When W replacing Al in AlN (charge state +2, 1 unpaired electron) is calculated with HSE06 (remark: from a small supercell, whose images affect the defect strongly), the d(W–N) for the 2 closest N atoms is 1.90 angstrom, the 3rd shortest W–N interatomic distance is 1.94 angstrom and the interatomic distance r(W–N) to the 4th closest N atom is 1.96 angstrom.